Crystal; Space group; Theory; B_0 [GPa]
Sr19O18(O2)2; P4/mmm; r2SCAN; 87